Calculated properties

| formula | case | functional | remark | thermodynamic threshold (T = 0 K) [eV] |
|---|---|---|---|---|
| gas-phase dissociative ionization e⁻ + (CH2SiH2)3 → C3H11Si3⁺ (SMILES [CH]1[SiH2]C[SiH2]C[SiH2]1) (rearranged) + H + 2 e⁻ | parent molecule: 1,3,5-trisilacyclohexane | ωB97M-V//ωB97X-D3(BJ) | not checked against measurements | 9.98 |
| gas-phase dissociative electron attachment e⁻ + PO(OMe)2 → PO(OMe) + OCH3⁻ | - | PBE0-D3(BJ)//ωB97X-D3(BJ) | not checked against measurements | 0.51 |
| gas-phase dissociative electron attachment e⁻ + Hhfac → hfac⁻ + H | parent molecule: hexafluoroacetylacetone (enol), hfac: the neutral radical of the hexafluoroacetylacetonato ligand | B2GP-PLYP-D3(BJ)//ωB97X-D3(BJ) | not checked against measurements | 0.08 |
| gas-phase ion-pair dissociation e⁻ + AlHBr2 → AlBr2⁺ + H⁻ + e⁻ | - | CCSD(T)//ωB97X-D3(BJ) | not checked against measurements | 10.34 |
| gas-phase ion-pair dissociation e⁻ + WCl4Br → WCl4⁺ + Br⁻ + e⁻ | - | ωB97M-V//ωB97X-D3(BJ) | not checked against measurements | 6.95 |
| gas-phase ion-pair formation e⁻ + InH2(SMe) → InH(SMe)⁺ + H⁻ + e⁻ | - | r2SCAN-D4//ωB97X-D3(BJ) | not checked against measurements | 8.97 |
| the gas-phase dissociative electron attachment e⁻ + iPrOH → (CH3)2COH⁻ + H | parent molecule: isopropanol | r2SCAN-D4//ωB97X-D3(BJ) | not checked against measurements | 3.87 |
| gas-phase ion-pair process e⁻ + ZrF3(NH2) → ZrF3⁺ + NH2⁻ + e⁻ | - | B2GP-PLYP-D3(BJ)//ωB97X-D3(BJ) | not checked against measurements | 11.65 |
| dissociative electron attachment to gas-phase Nb(NH2) giving NH2⁻ and Nb | - | ωB97M-V//ωB97X-D3(BJ) | not checked against measurements | 3.17 |
| the gas-phase dissociative electron attachment e⁻ + CH2FCF3 → CF3CHF + H⁻ | parent molecule: 1,1,1,2-tetrafluoroethane | B2GP-PLYP-D3(BJ)//ωB97X-D3(BJ) | not checked against measurements | 3.73 |
| the gas-phase dissociative electron attachment e⁻ + GeMe3(OtBu) → GeMe2(OtBu)⁻ + CH3 | - | r2SCAN-D4//ωB97X-D3(BJ) | not checked against measurements | 1.58 |
| gas-phase DEA reaction SiHBrI + e⁻ → SiHI⁻ + Br | - | ωB97M-V//ωB97X-D3(BJ) | not checked against measurements | 1.07 |
| gas-phase dissociative electron attachment e⁻ + InH2(tBu) → InH(tBu) + H⁻ | - | PBE0-D3(BJ)//ωB97X-D3(BJ) | not checked against measurements | 2.22 |
| the gas-phase dissociative ionization e⁻ + TiCl3(NHMe) → TiCl2(NHMe)⁺ + Cl + 2 e⁻ | - | PBE0-D3(BJ)//ωB97X-D3(BJ) | not checked against measurements | 11.83 |
| gas-phase dissociative ionization e⁻ + SeHMe → SeH⁺ + CH3 + 2 e⁻ | - | CCSD(T)//ωB97X-D3(BJ) | not checked against measurements | 12.37 |
| gas-phase DI channel e⁻ + MoO2Cl → 2e⁻ + MoO2⁺ + Cl | - | ωB97M-V//ωB97X-D3(BJ) | not checked against measurements | 13.17 |
| gas-phase dissociative electron attachment e⁻ + PCl2(OtBu) → PCl2 + OtBu⁻ | - | r2SCAN-D4//ωB97X-D3(BJ) | not checked against measurements | 1.71 |
| dissociative (e,2e) ionization of gas-phase SnCl3(NH2) to NH2⁺ and neutral SnCl3 | - | PBE0-D3(BJ)//ωB97X-D3(BJ) | not checked against measurements | 13.98 |
| gas-phase dissociative ionization e⁻ + BMe2Et → BMeEt⁺ + CH3 + 2 e⁻ | - | r2SCAN-D4//ωB97X-D3(BJ) | not checked against measurements | 10.10 |
| gas-phase DEA reaction SnBr3I + e⁻ → SnBr3⁻ + I | - | r2SCAN-D4//ωB97X-D3(BJ) | not checked against measurements | -1.65 |
| the gas-phase dissociative electron attachment e⁻ + GaH(OiPr) → Ga(OiPr) + H⁻ | - | B2GP-PLYP-D3(BJ)//ωB97X-D3(BJ) | not checked against measurements | 0.46 |
| GeH2⁺ (weakly bound adduct) + I⁻ channel in electron-impact dipolar dissociation of gas-phase GeH2I | - | CCSD(T)//ωB97X-D3(BJ) | not checked against measurements | 7.70 |
| gas-phase ion-pair dissociation e⁻ + GeCl2Br → GeClBr⁺ + Cl⁻ + e⁻ | - | B2GP-PLYP-D3(BJ)//ωB97X-D3(BJ) | not checked against measurements | 8.27 |
| gas-phase DI channel e⁻ + ZrClBr3 → 2e⁻ + ZrClBr2⁺ + Br | - | CCSD(T)//ωB97X-D3(BJ) | not checked against measurements | 11.95 |